Relaxed structures from a DFT study of Be on Ga's site at the threading edge (a-type) dislocation in GaN (P63mc)

They can include metastable forms and reference structures, such as a clean host or a free molecule. Learned potentials proposed many of the starting structures, and made any amorphous part.

The defect in the dipole's cell (BeGa339N340, charge -1), relaxed in r2SCAN:
680
Lattice="27.1054 0 -0.0001 1.511 27.6512 -0.0001 0 0 10.3674" pbc="T T T"
Ga 19.524 1.535 0.003
Ga 16.207 1.584 -0.001
Ga 22.862 1.599 0.004
Ga 26.251 1.757 0.003
Ga 2.557 1.936 0.002
Ga 17.887 4.282 0.001
Ga 21.163 4.274 0.002
Ga 24.466 4.354 0
Ga 4.123 4.736 0.003
Ga 7.87 4.75 0.002
Ga 19.524 7.01 0.001
Ga 22.719 7.035 0.001
Ga 16.338 7.07 -0.001
Ga 25.91 7.149 -0.001
Ga 1.946 7.356 -0.001
Ga 17.975 9.807 0.002
Ga 21.074 9.775 0.003
Ga 14.913 9.941 0.001
Ga 24.164 9.855 0.004
Ga 11.897 10.127 0.001
Ga 27.193 10.051 0.004
Ga 19.519 12.549 0.001
Ga 22.577 12.573 0.003
Ga 25.584 12.774 0.003
Ga 1.44 13.064 0.002
Ga 10.527 13.122 0
Ga 4.45 13.269 0.002
Ga 7.513 13.287 0.001
Ga 24.013 15.48 0.001
Ga 26.973 15.778 0.003
Ga 12.079 15.862 -0.001
Ga 2.89 15.978 0.005
Ga 9.045 16.015 0.002
Ga 5.966 16.057 0.003
Ga 25.315 18.498 0.006
Ga 1.263 18.69 0.007
Ga 10.621 18.746 0
Ga 4.372 18.798 0.005
Ga 7.503 18.816 0.002
Ga 23.172 21.192 0.006
Ga 26.488 21.341 0.002
Ga 2.648 21.491 0.002
Ga 5.888 21.558 0.001
Ga 24.554 23.922 0.008
Ga 27.949 24.103 0.003
Ga 4.196 24.244 0.001
Ga 19.389 26.417 0.001
Ga 22.728 26.485 0.004
Ga 26.146 26.669 0.007
Ga 2.445 26.844 0.003
Ga 5.836 26.994 0
Be 21.374 23.895 0.141
N 17.978 9.815 1.947
N 21.078 9.781 1.947
N 24.17 9.863 1.948
N 14.907 9.952 1.948
N 11.879 10.142 1.947
N 27.211 10.059 1.947
N 3.035 10.38 1.928
N 8.944 10.417 1.927
N 5.989 10.651 1.904
N 19.525 12.563 1.936
N 22.572 12.587 1.938
N 16.502 12.704 1.94
N 25.58 12.781 1.942
N 13.508 12.913 1.944
N 1.434 13.072 1.941
N 10.532 13.134 1.939
N 4.437 13.296 1.933
N 7.526 13.314 1.933
N 21.035 15.298 1.918
N 18.045 15.429 1.927
N 24.02 15.479 1.932
N 15.08 15.682 1.939
N 26.971 15.789 1.944
N 12.085 15.878 1.941
N 2.884 15.993 1.943
N 9.056 16.031 1.941
N 5.968 16.07 1.943
N 19.571 18.111 1.899
N 22.485 18.135 1.907
N 16.688 18.438 1.93
N 25.362 18.507 1.942
N 13.68 18.619 1.937
N 1.283 18.699 1.947
N 4.38 18.803 1.948
N 7.507 18.821 1.947
N 10.619 18.756 1.943
N 18.589 21.155 1.911
N 23.464 21.187 1.933
N 15.486 21.298 1.932
N 12.311 21.446 1.945
N 21.105 23.678 1.867
N 19.528 1.528 1.97
N 16.201 1.579 1.967
N 22.866 1.581 1.97
N 12.821 1.743 1.964
N 26.257 1.733 1.968
N 2.564 1.914 1.969
N 9.424 1.925 1.967
N 5.997 2.089 1.975
N 17.886 4.275 1.963
N 21.167 4.264 1.964
N 24.477 4.34 1.965
N 14.592 4.366 1.963
N 0.734 4.5 1.967
N 11.246 4.533 1.965
N 4.17 4.71 1.974
N 7.821 4.726 1.974
N 19.526 7.009 1.956
N 22.734 7.033 1.957
N 16.325 7.072 1.956
N 25.957 7.149 1.958
N 13.124 7.209 1.957
N 2.094 7.365 1.956
N 9.895 7.411 1.955
N 5.212 7.798 1.955
N 6.782 7.807 1.955
N 26.579 21.347 1.953
N 2.677 21.485 1.955
N 9.11 21.537 1.951
N 5.896 21.552 1.954
N 17.507 23.886 1.951
N 24.578 23.909 1.975
N 14.13 24.061 1.952
N 27.962 24.085 1.965
N 4.2 24.225 1.962
N 10.804 24.211 1.956
N 7.506 24.269 1.96
N 19.361 26.45 1.973
N 22.738 26.474 1.978
N 15.941 26.634 1.961
N 26.154 26.645 1.971
N 2.449 26.818 1.967
N 12.553 26.814 1.96
N 5.833 26.97 1.967
N 9.18 26.969 1.965
Ga 19.914 19.944 2.473
Ga 22.14 19.966 2.493
Ga 19.212 22.935 2.5
Ga 17.86 0.652 2.592
Ga 21.201 0.668 2.6
Ga 14.479 0.817 2.591
Ga 24.59 0.826 2.598
Ga 0.891 1.002 2.597
Ga 11.09 1 2.592
Ga 4.31 1.172 2.592
Ga 7.684 1.172 2.59
Ga 16.224 3.425 2.593
Ga 19.524 3.372 2.595
Ga 22.834 3.422 2.596
Ga 12.887 3.581 2.593
Ga 26.188 3.568 2.596
Ga 2.485 3.753 2.599
Ga 9.503 3.766 2.597
Ga 5.998 3.967 2.599
Ga 17.911 6.117 2.595
Ga 21.136 6.104 2.595
Ga 14.69 6.209 2.593
Ga 24.375 6.178 2.595
Ga 0.53 6.335 2.594
Ga 11.453 6.373 2.592
Ga 3.819 6.533 2.595
Ga 8.177 6.552 2.595
Ga 19.52 8.847 2.596
Ga 16.404 8.913 2.596
Ga 22.65 8.87 2.597
Ga 25.756 8.985 2.599
Ga 13.326 9.053 2.596
Ga 1.699 9.191 2.6
Ga 10.293 9.244 2.598
Ga 4.61 9.555 2.593
Ga 7.378 9.57 2.592
Ga 17.98 11.649 2.593
Ga 21.057 11.612 2.594
Ga 24.129 11.696 2.596
Ga 14.946 11.797 2.593
Ga 27.149 11.902 2.595
Ga 11.946 11.995 2.593
Ga 3.005 12.202 2.595
Ga 8.973 12.24 2.594
Ga 5.987 12.408 2.595
Ga 19.511 14.383 2.588
Ga 22.572 14.406 2.59
Ga 16.499 14.54 2.587
Ga 25.578 14.615 2.593
Ga 13.524 14.764 2.589
Ga 1.433 14.905 2.595
Ga 10.528 14.968 2.592
Ga 4.444 15.101 2.597
Ga 7.505 15.12 2.595
Ga 21.034 17.1 2.569
Ga 18.056 17.254 2.577
Ga 24.009 17.301 2.587
Ga 15.13 17.533 2.583
Ga 26.93 17.628 2.595
Ga 12.114 17.718 2.588
Ga 2.856 17.817 2.596
Ga 5.949 17.892 2.595
Ga 9.051 17.856 2.592
Ga 16.987 20.271 2.567
Ga 25.071 20.327 2.589
Ga 13.86 20.455 2.575
Ga 28.216 20.524 2.59
Ga 4.303 20.631 2.591
Ga 10.691 20.588 2.585
Ga 7.502 20.651 2.589
Ga 22.89 22.955 2.571
Ga 15.771 23.119 2.567
Ga 26.315 23.164 2.591
Ga 2.561 23.314 2.591
Ga 12.435 23.278 2.58
Ga 5.864 23.385 2.59
Ga 9.144 23.372 2.587
Ga 21.052 25.524 2.57
Ga 17.609 25.708 2.58
Ga 24.48 25.734 2.599
Ga 14.211 25.892 2.583
Ga 27.889 25.915 2.595
Ga 4.169 26.064 2.592
Ga 7.507 26.112 2.589
Ga 10.84 26.051 2.587
N 17.915 6.123 4.548
N 21.13 6.112 4.549
N 14.713 6.211 4.546
N 24.35 6.184 4.548
N 0.449 6.327 4.544
N 11.536 6.362 4.543
N 3.562 6.492 4.525
N 8.438 6.51 4.524
N 19.517 8.841 4.541
N 16.405 8.903 4.54
N 22.644 8.864 4.541
N 13.342 9.038 4.538
N 25.741 8.972 4.539
N 1.661 9.171 4.535
N 10.333 9.221 4.535
N 4.538 9.54 4.505
N 7.453 9.555 4.505
N 17.969 11.631 4.533
N 21.056 11.596 4.533
N 24.139 11.677 4.534
N 14.938 11.779 4.535
N 27.156 11.885 4.536
N 11.941 11.974 4.537
N 3.001 12.195 4.527
N 8.978 12.233 4.526
N 5.987 12.372 4.515
N 19.499 14.351 4.519
N 22.587 14.375 4.522
N 16.492 14.525 4.526
N 25.587 14.602 4.532
N 13.515 14.743 4.534
N 1.441 14.893 4.535
N 10.52 14.955 4.533
N 4.45 15.084 4.531
N 7.498 15.103 4.531
N 21.038 17.019 4.487
N 18.082 17.245 4.506
N 23.989 17.295 4.516
N 15.144 17.514 4.529
N 26.917 17.616 4.538
N 12.116 17.705 4.535
N 2.853 17.808 4.54
N 9.046 17.846 4.537
N 5.946 17.885 4.539
N 20.244 19.859 4.532
N 21.813 19.877 4.539
N 17.128 20.25 4.524
N 24.93 20.312 4.549
N 13.9 20.448 4.536
N 28.175 20.523 4.549
N 4.291 20.634 4.547
N 10.699 20.587 4.542
N 7.499 20.654 4.545
N 19.224 22.946 4.509
N 15.779 23.127 4.537
N 12.435 23.291 4.545
N 9.142 23.385 4.548
N 14.209 25.918 4.549
N 17.854 0.688 4.563
N 21.202 0.697 4.568
N 14.476 0.847 4.555
N 24.59 0.855 4.561
N 0.89 1.032 4.561
N 11.088 1.027 4.556
N 4.315 1.206 4.563
N 7.677 1.204 4.562
N 16.223 3.446 4.555
N 19.523 3.393 4.557
N 22.832 3.443 4.558
N 12.893 3.599 4.554
N 26.18 3.588 4.557
N 2.472 3.768 4.563
N 9.515 3.779 4.562
N 5.998 4.027 4.575
N 22.862 22.967 4.556
N 26.3 23.175 4.561
N 2.556 23.331 4.555
N 5.862 23.4 4.551
N 21.042 25.576 4.558
N 17.611 25.743 4.55
N 24.474 25.76 4.568
N 27.888 25.942 4.56
N 4.172 26.092 4.558
N 7.506 26.134 4.555
N 10.834 26.077 4.553
Ga 4.885 7.716 5.089
Ga 7.111 7.729 5.089
Ga 19.524 1.545 5.188
Ga 16.199 1.599 5.185
Ga 22.861 1.599 5.189
Ga 12.828 1.762 5.182
Ga 26.249 1.754 5.187
Ga 2.557 1.935 5.185
Ga 9.432 1.943 5.182
Ga 5.998 2.12 5.181
Ga 17.886 4.285 5.184
Ga 21.164 4.276 5.186
Ga 14.6 4.376 5.181
Ga 24.466 4.353 5.184
Ga 0.712 4.511 5.181
Ga 11.269 4.54 5.178
Ga 4.123 4.736 5.187
Ga 7.871 4.75 5.186
Ga 19.524 7.011 5.185
Ga 22.72 7.036 5.185
Ga 16.337 7.071 5.183
Ga 25.91 7.149 5.183
Ga 13.171 7.205 5.18
Ga 1.946 7.355 5.183
Ga 10.045 7.398 5.181
Ga 17.975 9.807 5.186
Ga 21.074 9.775 5.187
Ga 14.912 9.942 5.185
Ga 24.164 9.855 5.188
Ga 11.897 10.128 5.185
Ga 27.193 10.05 5.188
Ga 3.012 10.379 5.182
Ga 8.97 10.415 5.181
Ga 5.99 10.576 5.171
Ga 19.518 12.548 5.185
Ga 22.577 12.572 5.187
Ga 16.497 12.695 5.182
Ga 25.585 12.773 5.186
Ga 13.502 12.896 5.182
Ga 1.441 13.063 5.186
Ga 10.527 13.123 5.184
Ga 4.45 13.269 5.186
Ga 7.514 13.287 5.185
Ga 21.036 15.267 5.181
Ga 18.052 15.428 5.178
Ga 24.014 15.477 5.184
Ga 15.079 15.666 5.179
Ga 26.975 15.776 5.187
Ga 12.08 15.864 5.183
Ga 2.891 15.978 5.189
Ga 9.046 16.015 5.186
Ga 5.967 16.057 5.187
Ga 19.645 18.104 5.172
Ga 22.411 18.124 5.179
Ga 16.734 18.423 5.174
Ga 25.32 18.49 5.191
Ga 13.702 18.607 5.179
Ga 1.264 18.689 5.19
Ga 10.623 18.747 5.183
Ga 4.373 18.798 5.188
Ga 7.505 18.816 5.186
Ga 18.854 21.128 5.153
Ga 23.198 21.154 5.193
Ga 15.578 21.288 5.167
Ga 26.492 21.339 5.187
Ga 12.34 21.447 5.175
Ga 2.649 21.491 5.186
Ga 9.117 21.541 5.181
Ga 5.889 21.558 5.184
Ga 21.03 23.697 5.193
Ga 17.538 23.891 5.159
Ga 24.536 23.915 5.196
Ga 14.148 24.073 5.171
Ga 27.945 24.102 5.188
Ga 4.195 24.243 5.185
Ga 10.81 24.225 5.178
Ga 7.506 24.284 5.182
Ga 19.362 26.475 5.19
Ga 22.715 26.485 5.195
Ga 15.951 26.652 5.181
Ga 26.14 26.665 5.191
Ga 2.443 26.843 5.187
Ga 12.559 26.834 5.18
Ga 5.836 26.993 5.183
Ga 9.179 26.99 5.181
N 12.821 1.743 7.148
N 17.886 4.274 7.147
N 21.166 4.263 7.148
N 24.475 4.337 7.149
N 14.593 4.365 7.147
N 11.246 4.532 7.149
N 19.526 7.008 7.14
N 22.734 7.032 7.141
N 16.326 7.071 7.14
N 25.956 7.148 7.142
N 13.124 7.208 7.141
N 2.094 7.365 7.139
N 9.895 7.411 7.139
N 5.212 7.798 7.138
N 6.781 7.807 7.139
N 17.978 9.815 7.131
N 21.078 9.781 7.131
N 24.17 9.863 7.132
N 14.907 9.952 7.132
N 11.879 10.142 7.13
N 27.21 10.059 7.13
N 3.035 10.38 7.111
N 8.943 10.417 7.111
N 5.989 10.651 7.088
N 19.525 12.562 7.12
N 22.572 12.587 7.121
N 16.502 12.703 7.124
N 25.58 12.781 7.126
N 13.508 12.912 7.127
N 1.434 13.072 7.125
N 10.532 13.134 7.123
N 4.437 13.296 7.117
N 7.526 13.314 7.116
N 21.035 15.298 7.102
N 18.044 15.428 7.11
N 24.02 15.48 7.116
N 15.079 15.681 7.122
N 26.971 15.79 7.128
N 12.084 15.877 7.125
N 2.884 15.993 7.127
N 9.055 16.031 7.125
N 5.968 16.07 7.126
N 19.569 18.109 7.085
N 22.484 18.135 7.091
N 16.685 18.435 7.11
N 25.36 18.508 7.127
N 13.679 18.618 7.121
N 1.282 18.699 7.131
N 4.38 18.803 7.132
N 7.507 18.821 7.13
N 10.618 18.756 7.127
N 18.576 21.147 7.076
N 23.455 21.195 7.128
N 15.482 21.297 7.117
N 26.576 21.346 7.137
N 12.309 21.446 7.128
N 2.676 21.485 7.139
N 9.109 21.537 7.134
N 5.895 21.552 7.138
N 17.492 23.884 7.116
N 14.125 24.062 7.131
N 27.959 24.084 7.148
N 4.199 24.225 7.145
N 10.802 24.211 7.139
N 7.505 24.27 7.143
N 15.939 26.634 7.144
N 12.552 26.814 7.144
N 9.179 26.969 7.148
N 19.525 1.525 7.153
N 16.202 1.576 7.152
N 22.862 1.574 7.154
N 26.256 1.731 7.152
N 2.563 1.914 7.153
N 9.423 1.925 7.151
N 5.997 2.089 7.158
N 0.733 4.499 7.15
N 4.17 4.71 7.158
N 7.821 4.726 7.158
N 21.026 23.621 7.161
N 24.557 23.901 7.161
N 19.366 26.438 7.168
N 22.716 26.45 7.167
N 26.15 26.641 7.153
N 2.447 26.817 7.15
N 5.833 26.97 7.151
Ga 19.905 19.946 7.664
Ga 22.131 19.965 7.679
Ga 17.861 0.645 7.785
Ga 21.194 0.657 7.781
Ga 14.479 0.816 7.776
Ga 24.588 0.823 7.782
Ga 0.89 1.002 7.78
Ga 11.089 1 7.776
Ga 4.31 1.172 7.776
Ga 7.683 1.172 7.774
Ga 16.225 3.422 7.778
Ga 19.523 3.369 7.78
Ga 22.832 3.418 7.78
Ga 12.887 3.581 7.777
Ga 26.187 3.566 7.78
Ga 2.484 3.753 7.783
Ga 9.503 3.766 7.781
Ga 5.997 3.967 7.782
Ga 17.911 6.115 7.779
Ga 21.136 6.103 7.779
Ga 14.691 6.208 7.777
Ga 24.374 6.177 7.779
Ga 0.529 6.335 7.778
Ga 11.453 6.373 7.776
Ga 3.818 6.533 7.779
Ga 8.177 6.552 7.779
Ga 19.52 8.847 7.78
Ga 16.404 8.913 7.78
Ga 22.649 8.87 7.781
Ga 25.756 8.984 7.782
Ga 13.326 9.052 7.78
Ga 1.699 9.191 7.784
Ga 10.293 9.243 7.781
Ga 4.61 9.555 7.777
Ga 7.378 9.57 7.776
Ga 17.979 11.649 7.777
Ga 21.056 11.611 7.778
Ga 24.129 11.696 7.78
Ga 14.945 11.797 7.777
Ga 27.149 11.902 7.779
Ga 11.946 11.995 7.776
Ga 3.005 12.202 7.779
Ga 8.973 12.239 7.777
Ga 5.987 12.408 7.778
Ga 19.511 14.382 7.772
Ga 22.571 14.406 7.774
Ga 16.498 14.539 7.771
Ga 25.578 14.615 7.777
Ga 13.523 14.763 7.772
Ga 1.433 14.905 7.779
Ga 10.528 14.968 7.775
Ga 4.443 15.101 7.781
Ga 7.505 15.12 7.779
Ga 21.032 17.1 7.756
Ga 18.054 17.252 7.762
Ga 24.007 17.301 7.772
Ga 15.128 17.531 7.767
Ga 26.929 17.629 7.78
Ga 12.113 17.718 7.771
Ga 2.856 17.817 7.78
Ga 5.949 17.892 7.778
Ga 9.05 17.856 7.776
Ga 16.98 20.263 7.756
Ga 25.067 20.329 7.78
Ga 13.856 20.453 7.761
Ga 28.214 20.524 7.775
Ga 4.302 20.631 7.775
Ga 10.689 20.588 7.768
Ga 7.501 20.651 7.773
Ga 19.122 22.901 7.812
Ga 22.877 22.952 7.826
Ga 15.757 23.119 7.754
Ga 26.311 23.163 7.773
Ga 2.559 23.314 7.774
Ga 12.431 23.279 7.763
Ga 5.863 23.385 7.773
Ga 9.142 23.372 7.77
Ga 21.042 25.488 7.837
Ga 17.604 25.702 7.772
Ga 24.476 25.73 7.783
Ga 14.209 25.892 7.769
Ga 27.887 25.913 7.779
Ga 4.168 26.064 7.776
Ga 7.507 26.112 7.773
Ga 10.839 26.051 7.771
N 21.205 0.697 9.747
N 14.476 0.846 9.739
N 24.594 0.859 9.744
N 0.892 1.033 9.744
N 11.087 1.028 9.74
N 4.315 1.206 9.747
N 7.677 1.205 9.745
N 16.226 3.438 9.74
N 19.523 3.387 9.742
N 22.833 3.443 9.741
N 12.893 3.598 9.738
N 26.181 3.589 9.74
N 2.473 3.769 9.747
N 9.515 3.779 9.745
N 17.915 6.121 9.732
N 21.13 6.111 9.733
N 14.715 6.208 9.73
N 24.35 6.184 9.732
N 0.449 6.328 9.728
N 11.536 6.361 9.727
N 3.562 6.493 9.708
N 8.438 6.51 9.708
N 19.517 8.841 9.724
N 16.405 8.902 9.723
N 22.644 8.864 9.724
N 13.343 9.036 9.722
N 25.741 8.973 9.723
N 1.661 9.171 9.719
N 10.333 9.22 9.718
N 4.538 9.541 9.689
N 7.453 9.555 9.689
N 17.969 11.63 9.716
N 21.056 11.596 9.717
N 24.139 11.678 9.718
N 14.938 11.778 9.719
N 27.155 11.886 9.72
N 11.941 11.972 9.72
N 3.001 12.196 9.711
N 8.977 12.232 9.71
N 5.987 12.372 9.699
N 19.5 14.351 9.703
N 22.586 14.376 9.706
N 16.491 14.523 9.71
N 25.586 14.604 9.716
N 13.512 14.739 9.717
N 1.439 14.894 9.718
N 10.519 14.954 9.717
N 4.449 15.084 9.715
N 7.497 15.102 9.714
N 21.037 17.023 9.673
N 18.078 17.242 9.691
N 23.985 17.299 9.701
N 15.136 17.505 9.712
N 26.913 17.618 9.723
N 12.112 17.702 9.718
N 2.851 17.808 9.723
N 9.044 17.845 9.721
N 5.944 17.884 9.722
N 20.23 19.865 9.715
N 21.803 19.889 9.724
N 17.099 20.224 9.711
N 24.921 20.322 9.734
N 13.887 20.443 9.72
N 28.174 20.524 9.734
N 4.29 20.634 9.731
N 10.694 20.586 9.725
N 7.497 20.653 9.728
N 19.037 22.904 9.712
N 15.727 23.126 9.721
N 26.312 23.177 9.741
N 2.559 23.332 9.738
N 12.42 23.291 9.728
N 5.861 23.4 9.735
N 9.137 23.385 9.732
N 17.602 25.734 9.736
N 24.492 25.769 9.748
N 14.203 25.92 9.734
N 27.892 25.944 9.743
N 4.173 26.093 9.742
N 7.505 26.134 9.738
N 10.831 26.078 9.737
N 17.863 0.659 9.751
N 5.998 4.028 9.758
N 22.856 23.034 9.799
N 21.091 25.487 9.81
Ga 4.885 7.716 10.273
Ga 7.111 7.729 10.273
Ga 18.823 21.138 10.339
Ga 15.566 21.285 10.345
Ga 17.504 23.868 10.34
Ga 12.829 1.76 10.366
Ga 9.431 1.943 10.366
Ga 5.998 2.12 10.365
Ga 14.602 4.372 10.365
Ga 0.712 4.512 10.365
Ga 11.269 4.539 10.362
Ga 13.172 7.203 10.364
Ga 10.045 7.397 10.365
Ga 3.011 10.379 10.366
Ga 8.97 10.414 10.365
Ga 5.99 10.576 10.354
Ga 16.496 12.694 10.366
Ga 13.501 12.894 10.366
Ga 21.035 15.27 10.364
Ga 18.051 15.427 10.361
Ga 15.076 15.662 10.363
Ga 19.64 18.109 10.352
Ga 22.408 18.135 10.361
Ga 16.723 18.414 10.358
Ga 13.697 18.604 10.362
Ga 12.334 21.446 10.359
Ga 9.114 21.541 10.365
Ga 14.129 24.073 10.356
Ga 10.803 24.226 10.362
Ga 7.504 24.284 10.366
Ga 15.954 26.649 10.362
Ga 12.558 26.835 10.363
Ga 9.178 26.991 10.365
